First-principles data

Q: What does PBEsol ΔSCF on r2SCAN+rVV10 geometries give for a C atom (in C9H17N2O3Ti; bonded to H, 2 C and Ti) of the adsorbed product of the step O-Ti(C5H5)(NMe2)2* + O3 → O-Ti(NMe2)2(C5H5O3)* (earlier: TiCp(NMe2)3 binds at O-H and loses NMe2 as HNMe2) on OH-terminated α-cristobalite SiO2(101) bearing 4.9 single Si–OH groups per square nanometer (at a coverage of 0.61/nm²) (remark: its lab check passed, but had no case like this; the product may have lower forms)?
A: The C 1s core ionization energy (relative to the vacuum level of the surface with no adsorbate, calibrated using one experimental peak) is 289.53 eV.

Task: estimate the r2SCAN ΔSCF on r2SCAN+rVV10 geometries result for a C atom (bonded to 2 H and C, and to Hf of the surface) of intact adsorbed C2H4 on clean m-HfO2(001) (at a coverage of 0.95/nm²) (remark: its lab check passed, but had no case like this; the surface is metastable, as it has a lower form; a bond of the surface opens).
Answer: C 1s core ionization energy (relative to the vacuum level of the surface with no adsorbate, calibrated using one experimental peak) 288.71 eV

Q: What does HSE06 ΔSCF on r2SCAN+rVV10 geometries give for a C atom (in C7H12NOZr; bonded to 3 H and N; one of 2 alike) of the adsorbed product of the step O-Zr(C5H5)(NMe2)2* + H2O → O-Zr(C5H5)(NMe2)(OH)* + HNMe2 (earlier: ZrCp(NMe2)3 binds at O-H and loses NMe2 as HNMe2) on amorphous InGaZnO4 with 6.9 OH per nm² (coverage 0.86 per nm²) (remark: its lab check passed, but had no case like this; one small patch, and a learned potential made the glass; the surface is metastable, as it has a lower form; the product may have lower forms)?
A: The C 1s core ionization energy (relative to the vacuum level of the surface with no adsorbate, calibrated using one experimental peak) is 290.36 eV.

Task: estimate the RPBE ΔSCF on r2SCAN+rVV10 geometries result for a C atom (bonded to H and 2 C, and to Mo of the surface; one of 2 alike) of intact adsorbed CpH on bare Mo(110) (coverage 0.89 per nm²) (remark: its lab check passed, but had no case like this).
Answer: EB(C 1s) (EF = 0, calibrated to one experimental line) 284.44 eV

Task: estimate the r2SCAN ΔSCF on r2SCAN+rVV10 geometries result for a C atom (bonded to O, and to Al of the surface) of intact adsorbed CO on (0001)-oriented AlN with three-quarters of a monolayer of fluorine atoms, referenced to the topmost aluminum layer (at a coverage of 1.00/nm²) (remark: its lab check passed, but had no case like this; the slab has an unscreened polarization field; the slab's own field lowers the top's lines by roughly 0.55 eV against the substrate's; a bond of the surface opens; less sure, as electrons probably drifted into a level that the hole pulls down).
Answer: C 1s core ionization energy (relative to the vacuum level of the surface with no adsorbate, calibrated using one experimental peak) 295.35 eV

Q: What does r2SCAN ΔSCF on r2SCAN+rVV10 geometries give for a C atom (bonded to O, and to Zr of the surface) of intact adsorbed CO on hydroxylated monoclinic ZrO2(-111), with 4.5 bridging OH per nm² (coverage 0.75 per nm²) (remark: its lab check passed, but had no case like this; less sure, as electrons probably drifted into a level that the hole pulls down)?
A: The C 1s core ionization energy (relative to the vacuum level of the surface with no adsorbate, calibrated using one experimental peak) is 293.19 eV.

Task: estimate the r2SCAN ΔSCF on r2SCAN+rVV10 geometries result for a C atom (in CO; bonded to O, and to 3 Pt of the surface) of the adsorbed product of the step Ni(CO)4 → Ni(CO)3* + CO* on adsorbate-free Pt(111) (at a coverage of 0.94/nm²) (remark: its lab check passed, but had no case like this; the program warned about the relaxation's electronic state; the product may have lower forms).
Answer: EB(C 1s) (EF = 0, calibrated to one experimental line) 285.76 eV

Task: estimate the r2SCAN ΔSCF on r2SCAN+rVV10 geometries result for a C atom (in CHO; bonded to H and O, and to N of the surface) of reacted HCOOH (split into OH (on Si) and CHO (on N and Si)) on clean β-Si3N4(0001) surface (at a coverage of 0.67/nm²) (remark: its lab check passed, but had no case like this; the surface is metastable, as it has a lower form; other products may be lower; less sure, as electrons probably drifted into a level that the hole pulls down).
Answer: C 1s core ionization energy (relative to the vacuum level of the surface with no adsorbate, calibrated using one experimental peak) 293.67 eV